Calculated properties

We ran r2SCAN+U+rVV10 on Mn3O12Se4 [P-1, No. 2] and found that its average atomic basin volume of manganese from Bader analysis is 8.9 Å3, its average atomic basin volume of selenium from Bader analysis is 15.7 Å3 and its average atomic basin volume of oxygen from Bader analysis is 14.4 Å3.

When C3H7MnNO6 [Pna2_1, No. 33] is calculated with r2SCAN+U+rVV10, the bulk modulus is 30 GPa.

We ran r2SCAN+rVV10 on Br2O2Pb4S [C2/m, No. 12] and found that its hole effective mass along the b axis is 0.69 m_0, its m* of holes at 3° from the c-axis is 1.3 m_0 and its effective mass of holes at 3° to the bc-plane normal is 5.1 m_0.

When Rh2In2Sn [P4/mbm] is calculated with DFT (r2SCAN), the CIELAB lightness is 77, the CIE a* is 2, the CIELAB b* is 6 and the chroma in the CIE L*a*b* colour space is 7.

When intermetallic Ti5CrGa2 [P-4m2, No. 115] is calculated with DFT (r2SCAN), the magnetic moment is 0.00 μB per atom.

We ran r2SCAN+rVV10 on GaInSe3TeZn [P1, No. 1] and found that its 44 component of the elastic stiffness tensor in Voigt notation is 32.3 GPa, its 55 component of the elastic stiffness tensor in Voigt notation is 31.8 GPa, its 66 component of the elastic stiffness tensor in Voigt notation is 28.2 GPa, its 14 component of the elastic stiffness tensor in Voigt notation is -0.1 GPa, its 15 component of the elastic stiffness tensor in Voigt notation is -4.4 GPa and its 16 component of the elastic stiffness tensor in Voigt notation is 2.3 GPa.

We ran DFT (r2SCAN) on intermetallic Nb3Ru [Cmcm, No. 63] and found that its mean net atomic charge of Nb from Bader analysis is 0.46 e and its mean net atomic charge of Ru from Bader analysis is -1.39 e.

When C22H22CoN4O6 [P-1] is calculated with r2SCAN+rVV10, the VBM offset between the two spin channels is 0.36 eV and the spin splitting between the conduction band edges is 0.03 eV.

We ran DFT (r2SCAN) on potassium electro-sodalite (Al3K4O12Si3) and found that its bulk modulus under hydrostatic loading is 55.4 GPa.

We ran r2SCAN+rVV10 on the cesium yttrium scandium selenide Cs3YSc2Se6 [C2/m, No. 12] and found that its hole effective mass along [100] is 0.50 m_0, its hole effective mass along the b axis is 0.50 m_0 and its effective hole mass along the ab-plane normal is 4.5 m_0.

When intermetallic Ti2Ru3Ga [P-3m1, No. 164] is calculated with DFT (r2SCAN), the mean interband ε″ (800–2500 nm) is 19.

When the silver iron fluoride Ag3FeF7 [Cm, No. 8] is calculated with r2SCAN+U, the hole effective mass at 16 degrees from the crystallographic a direction is 4.8 m_0, the hole effective mass along the b axis is 9.0 m_0 and the effective hole mass along a direction tilted 16° from the normal to the a–b plane is 20 m_0.

When the silver scandium fluoride Ag2ScF6 [Pnnm, No. 58] is calculated with DFT (r2SCAN), the Ag local moment is 0.33 μB.

We ran DFT (r2SCAN) on the silver scandium selenide AgScSe2 [P-3m1, No. 164] and found that its distance between the nearest scandium and selenium atoms is 2.72 angstrom and its distance between the nearest silver and selenium atoms is 2.87 angstrom.

When YAcBi2O6 [R3] is calculated with DFT (r2SCAN), the effective mass of electrons in the (001) plane is 1.2 m_0 and the electron effective mass along the c axis is 0.79 m_0.

When KCaCeBr6 [P-31c] is calculated with r2SCAN+U, the average atomic basin volume of potassium from Bader analysis is 23.4 Å3, the average atomic basin volume of calcium from Bader analysis is 13.9 Å3, the average atomic basin volume of cerium from Bader analysis is 21.1 Å3 and the average atomic basin volume of bromine from Bader analysis is 45.5 Å3.

We ran DFT (r2SCAN) on intermetallic Fe3Co5 [P4/mmm, No. 123] and found that its Fe 3d PDOS per atom integrated over occupied states is 6.7, its centroid of the occupied Fe 3d PDOS (EF = 0) is -3.43 eV, its Co 3d PDOS per atom integrated over occupied states is 7.7 and its centroid of the occupied Co 3d PDOS (EF = 0) is -3.10 eV.

When the strontium manganese ruthenium oxide Sr4MnRuO8 [Cmmm, No. 65] is calculated with r2SCAN+U shifted to the HSE06 gap, the zero-frequency electronic refractive index is 2.25, the ε∞ is 5.06, the 589 nm refractive index is 2.40, the long-wavelength Δn is 0.087, the Δn at 589 nm is 0.146 and the direct optical absorption onset E_onset at 1 μm⁻¹ is 1.44 eV.

We ran DFT (r2SCAN) on Ba2AuGe [Cmcm] and found that its Ge 4p PDOS per atom integrated over occupied states is 3.5 and its centroid of the occupied Ge 4p PDOS (EF = 0) is -1.81 eV.

We ran r2SCAN+U on Cr2Mn3NbO24P6 [P1, No. 1] and found that its effective electron mass m*e (∥ [11−1]) is 3.9 m_0 and its electron effective mass along a direction 4° from [1−11] is 6.2 m_0.

We ran DFT (r2SCAN) on the silver gold antimonide AgAu6Sb [Fmmm, No. 69] and found that its interband ε2 at 3 eV is 8.9 and its interband ε2 at 5 eV is 5.5.

We ran DFT (r2SCAN) on ClF6Np2 [Immm, No. 71] and found that its enthalpy of formation is -3.82 eV per atom.

When the vanadium molybdenum antimonide V6Mo5Sb [Immm, No. 71] is calculated with DFT (r2SCAN), the electric field gradient Vzz at Sb is 4.01 ×10²¹ V/m², the EFG asymmetry parameter η at the Sb site is 0.39, the magnitude of e²qQ/h at the Sb site is 52.7 MHz and the max. NQR freq. (Sb) is 15.4 MHz.

When Sb-121 Mossbauer data on BK3O13Sb4 [P-1, No. 2] is calculated with DFT (r2SCAN), the average isomer shift relative to InSb is 8.35 mm/s.